DFT results

[PBEsol on HSE06 bands + spin-orbit coupling] monoclinic ordered Hf₀.₅Zr₀.₅S₂ in P2/m, No. 10, -0.8% biaxial strain in the (001) plane: electron mobility at 300 K (mean over directions) = 30.46 cm²/(V s), electron mobility at 300 K (in the strained plane, on average) = 29.78 cm²/(V s), electron mobility at 300 K (normal to the strained plane) = 31.81 cm²/(V s)